Simulation summary

Sc₆P₂SeS₃ in No. 12; DFT-r2SCAN; ρλ figure of merit along the worst transport axis: 25.7 ×10⁻¹⁶ Ω m²
ZnNb₄C₃ in No. 194; DFT-r2SCAN; average Bader volume per Nb atom: 12.5 Å³; average Bader volume per Zn atom: 18.5 Å³; average Bader volume per C atom: 11.5 Å³
SnNa₂TeO₆ in No. 163; DFT-r2SCAN; VB1–VB2 splitting: 0.00 eV
ZnNi₂Cr in No. 123; DFT-r2SCAN; unscreened intraband plasma energy: 3.27 eV; lowest bulk plasmon energy: 12.44 eV; LSPR quality factor −ε′/ε″ (λ = 633 nm): 0.38; percentage of solar radiation absorbed by an opaque slab: 36 %; luminous transmittance of a 10 nm thick film: 16 %; width of the photon-energy range with hyperbolic dispersion: 0.00 eV
DyNaSiO₄ in No. 62; DFT-r2SCAN; CBM effective mass: 0.52 m_0
PdY₂SrO₅ in No. 127; DFT-r2SCAN; VB1–VB2 splitting: 0.00 eV
C₆H₇N₂NaO₆ in No. 2; r2SCAN+SOC; magnitude of the valence-band spin splitting: 0.00 meV; linear-in-k valence-band spin-splitting parameter: 0.00 eV Å; conduction-band spin splitting Δ_c: 0.00 meV; CB spin-splitting coefficient α: 0.00 eV Å
C₁₅H₁₄O₄ in No. 2; r2SCAN+rVV10; CBM effective mass: 10.00 m_0
PtCr₃B₃ in No. 63; DFT-r2SCAN; mean net atomic charge of Cr from Bader analysis: 0.97 e; mean net atomic charge of Pt from Bader analysis: -1.15 e; mean net atomic charge of B from Bader analysis: -0.59 e
CrVC₂ in No. 166; DFT-r2SCAN; spectral reflectance R(λ) at 450 nm: 52 %; spectral reflectance R(λ) at 550 nm: 60 %; spectral reflectance R(λ) at 633 nm: 55 %; spectral reflectance R(λ) at 650 nm: 55 %
Y₂GeTe₄ in No. 12; r2SCAN+rVV10; formation energy per atom: -1.15 eV/atom
CoCl₂·H₂O in No. 33; r2SCAN+U+rVV10; mean net atomic charge of Co from Bader analysis: 1.32 e; mean net atomic charge of O from Bader analysis: -1.24 e; mean net atomic charge of H from Bader analysis: 0.63 e; mean net atomic charge of Cl from Bader analysis: -0.67 e